DFT results

1. W<sub>2</sub>Re (Fmmm, No. 69): GGA-PBEsol unit-cell edge length a 3.126 angstrom, unit-cell edge length b 4.439 angstrom, lattice parameter c 13.28 angstrom, D<sub>calc</sub> 19.96 g/cm³, average nearest-neighbor distance ⟨d<sub>NN</sub>⟩ 2.699 angstrom, shortest interatomic distance 2.699 angstrom
2. CaSiGe (P3m1, No. 156): GGA-PBE V/N 23 Å^3/atom
3. PtNi6 (C2/m), (100) surface, 5.0 Å film: GGA-PBE mean density of states in a window of roughly ±0.2 eV centred on E<sub>F</sub> 1.724 states/eV per atom, degree of spin polarisation around E<sub>F</sub> -77.51 %, maximum site-projected spin moment 0.768 Bohr magnetons
4. ordered In<sub>0.6</sub>Ga<sub>0.4</sub>Sb (C2, No. 5): GGA-PBEsol lowest q = 0 optical phonon frequency ν<sub>opt</sub> (minus sign if imaginary) 51.23 cm^-1
5. Ni2B (I4/mcm), neutral H interstitial, 24-atom cell, B-rich: GGA-PBE E<sub>f</sub> 0.4 eV
6. In2GaAsSb2 (P3m1): DFT-LDA (remark: doubtful: it includes the strain energy of another functional's geometry) formation enthalpy -0.1 eV per atom
7. Mn<sub>2</sub>PdNi (P4/mmm, No. 123): PET-OMat-S (machine-learned potential) formation enthalpy -0.1 eV per atom
8. Ni<sub>2</sub>CuSn (Ama2, No. 40): GGA-PBE mean density of states in a window of roughly ±0.2 eV centred on E<sub>F</sub> 0.579 states/eV per atom